DFT results

DFT-r2SCAN run on trigonal CaZn7O8 [P3m1] finished: total magnetic moment per atom = 0.00 μB per atom
DFT-r2SCAN run on orthorhombic CaGdAlO4 [Aem2] finished: total magnetic moment per atom = 0.00 μB per atom
DFT-r2SCAN run on rhombohedral ordered ScSe0.75S0.25 [R-3m] finished: total magnetic moment per atom = 0.00 μB per atom
vdW-DF-cx run on RuO2 [P42/mnm] finished: total magnetic moment per atom = 0.00 μB per atom
DFT-r2SCAN run on orthorhombic Dy6Ni2Pb [Immm] (remark: 4f moments left out) finished: total magnetic moment per atom = 0.00 μB per atom
DFT-r2SCAN run on orthorhombic Sc6Ni2Cd [Immm] finished: total magnetic moment per atom = 0.00 μB per atom
r2SCAN+rVV10 run on trigonal Ba3ZnTa2O9 [P-3m1] finished: total magnetic moment per atom = 0.00 μB per atom
DFT-r2SCAN run on orthorhombic Zn2AlO2N [Pca2_1] finished: total magnetic moment per atom = 0.00 μB per atom
r2SCAN+rVV10 run on trigonal FeIn2S4 [P-3m1] (remark: the magnetic order is undecided) finished: total magnetic moment per atom = 0.00 μB per atom
r2SCAN+rVV10 run on tetragonal ThOSe [P4/nmm] finished: total magnetic moment per atom = 0.00 μB per atom
DFT-r2SCAN run on rhombohedral CaAl2As2 [R-3m] finished: total magnetic moment per atom = 0.00 μB per atom
DFT-r2SCAN run on orthorhombic BeVS3 [Cmc2_1] (remark: the magnetic order is undecided) finished: total magnetic moment per atom = 0.20 μB per atom
r2SCAN+U run on Ni2SiO4 [Fd-3m] finished: total magnetic moment per atom = 0.00 μB per atom
DFT-r2SCAN run on B2 LuMg finished: total magnetic moment per atom = 0.00 μB per atom
r2SCAN+rVV10 run on tetragonal CdIn2Se2S2 [P-42m] finished: total magnetic moment per atom = 0.00 μB per atom
DFT-PBEsol run on orthorhombic CaAgIn4 [Cmcm] finished: total magnetic moment per atom = 0.00 μB per atom